{"compound": "Ca3V2O7", "space_group": "I4/mmm, No. 139", "method": "vdW-DF-cx", "density of states within about 0.4 eV of the Fermi level [states/eV per atom]": 0.286}